Simulation summary

1. WMoSeTe3 (Imm2, no. 44): rev-vdW-DF2 cell volume per atom 24.2 Å³ per atom
2. ZrSnSe4 (C2/m, no. 12), 2D sheet, 4-layer slab: vdW-DF-cx workfunction 5.95 eV